DFT results

[DFT-r2SCAN] MgPd3Al3 [No. 166]: absolute value of eQV_zz/h at the palladium nucleus = 51.6 MHz, highest nuclear quadrupole resonance frequency of palladium = 15.4 MHz, Vzz at the Al nucleus = 2.64 ×10²¹ V/m², quadrupole asymmetry parameter for aluminum = 0.58, absolute value of eQV_zz/h at the aluminum nucleus = 9.36 MHz, highest nuclear quadrupole resonance frequency of aluminum = 2.65 MHz
[r2SCAN+U] Ba2GaMoO6 [No. 139]: absolute value of eQV_zz/h at the gallium nucleus = 18.4 MHz, highest nuclear quadrupole resonance frequency of gallium = 9.22 MHz, Vzz at the Mo nucleus = 3.97 ×10²¹ V/m², quadrupole asymmetry parameter for molybdenum = 0.00, absolute value of eQV_zz/h at the molybdenum nucleus = 2.11 MHz, highest nuclear quadrupole resonance frequency of molybdenum = 0.633 MHz
[DFT-r2SCAN] Y3SnCN [No. 164]: absolute value of eQV_zz/h at the nitrogen nucleus = 0.075 MHz, highest nuclear quadrupole resonance frequency of nitrogen = 0.056 MHz
[r2SCAN+rVV10] VSI [No. 11]: absolute value of eQV_zz/h at the sulfur nucleus = 4.47 MHz, highest nuclear quadrupole resonance frequency of sulfur = 2.24 MHz, Vzz at the I nucleus = -26.3 ×10²¹ V/m², quadrupole asymmetry parameter for iodine = 0.49, absolute value of eQV_zz/h at the iodine nucleus = 437 MHz, highest nuclear quadrupole resonance frequency of iodine = 126 MHz
[DFT-r2SCAN] InZrSeS [No. 160]: absolute value of eQV_zz/h at the zirconium nucleus = 10.3 MHz, highest nuclear quadrupole resonance frequency of zirconium = 3.08 MHz, Vzz at the Se nucleus = 3.81 ×10²¹ V/m², quadrupole asymmetry parameter for selenium = 0.00, Vzz at the S nucleus = 1.94 ×10²¹ V/m², quadrupole asymmetry parameter for sulfur = 0.00
[DFT-r2SCAN] Ba2Pd4InSn [No. 164]: absolute value of eQV_zz/h at the indium nucleus = 369 MHz, highest nuclear quadrupole resonance frequency of indium = 61.5 MHz, Vzz at the Sn nucleus = 14.7 ×10²¹ V/m², quadrupole asymmetry parameter for tin = 0.00
[DFT-r2SCAN] Ta2RuPd6 [No. 12]: absolute value of eQV_zz/h at the ruthenium nucleus = 87.9 MHz, highest nuclear quadrupole resonance frequency of ruthenium = 26.2 MHz
[r2SCAN+rVV10] C14H19NO [No. 4]: absolute value of eQV_zz/h at the nitrogen nucleus = 4.61 MHz, highest nuclear quadrupole resonance frequency of nitrogen = 3.71 MHz
[DFT-r2SCAN] Ag3SbCl2F6 [No. 12]: absolute value of eQV_zz/h at the chlorine nucleus = 15.2 MHz, highest nuclear quadrupole resonance frequency of chlorine = 8.77 MHz
[r2SCAN+rVV10] C7H13BCl3NTi [No. 4]: absolute value of eQV_zz/h at the titanium nucleus = 13.1 MHz, highest nuclear quadrupole resonance frequency of titanium = 2.59 MHz, Vzz at the B nucleus = 2.92 ×10²¹ V/m², quadrupole asymmetry parameter for boron = 0.74, absolute value of eQV_zz/h at the boron nucleus = 2.86 MHz, highest nuclear quadrupole resonance frequency of boron = 1.56 MHz
[DFT-r2SCAN] Zr2NiN [No. 63]: absolute value of eQV_zz/h at the nitrogen nucleus = 1.09 MHz, highest nuclear quadrupole resonance frequency of nitrogen = 0.847 MHz
[DFT-r2SCAN] LaNiCuGa [No. 160]: absolute value of eQV_zz/h at the nickel nucleus = 28.7 MHz, highest nuclear quadrupole resonance frequency of nickel = 14.4 MHz, Vzz at the Cu nucleus = 7.58 ×10²¹ V/m², quadrupole asymmetry parameter for copper = 0.00, absolute value of eQV_zz/h at the copper nucleus = 40.3 MHz, highest nuclear quadrupole resonance frequency of copper = 20.2 MHz